First-principles data

r2SCAN with a full core hole predicts that an O atom (neighbours Zn at 2.04 Å (which has 4 O), In at 2.11 Å (5 O), In at 2.18 Å (6 O)) in amorphous In-Zn oxide (In:Zn = 2:1) (defect-free, quenched sample 4, 1 eV broadening, energy scale calibrated to ZnO's measured peak) (remark: such values missed their lab check; a learned potential made the glass) has a peak energy of the O K-edge absorption (5th of 5 peaks) of 544.0 eV.
r2SCAN with a full core hole gives an O atom (neighbours Ga at 1.88 Å (which has 5 O), In at 2.06 Å (6 O), In at 2.17 Å (6 O); 3.12 Å from the defect) at an O vacancy (charge 0; the missing O was bonded to 3 Ga; nearest metals Ga at 1.5 Å, Ga at 1.5 Å, Ga at 2.4 Å, Ga at 3.0 Å and Ga at 3.0 Å) in a-In-Ga-O (cation ratio In:Ga = 1:2) (1 eV broadening, energy scale calibrated to ZnO's measured peak) (remark: such values missed their lab check; a learned potential made the glass) a peak energy of the O K-edge absorption (5th of 5 peaks) of 546.1 eV.
r2SCAN with half a core hole predicts that an O atom (neighbours Ga at 1.91 Å (which has 5 O), Ga at 1.93 Å (5 O), Ga at 1.94 Å (5 O)) in Ga₂O₃ with an amorphous structure (defect-free, quenched sample 5, 1 eV broadening, energy scale calibrated to ZnO's measured peak) (remark: such values missed their lab check; a learned potential made the glass) has a peak energy of the O K-edge absorption (5th of 5 peaks) of 546.9 eV.